Simulation summary

The etch step (*N)2(*NH)SiH + HF(g) + HF(g) → (*N)2SiHF···*NH2 + HF(g) (HF adding across the Si-N back bond (to *NH), with a second HF as the proton's relay) on β-Si3N4(0001) at 6.0 Si-H/nm² plus 6.0 NH/nm² (1.50 nm² cell) was studied in r2SCAN+rVV10, where its calculated gap of the thin slab with its surface states (before the step) equals 4.52 eV, its calculated gap of the thin slab with its surface states (at the transition state) equals 4.58 eV and its calculated gap of the thin slab with its surface states (after the step, with any gaseous product gone) equals 4.56 eV.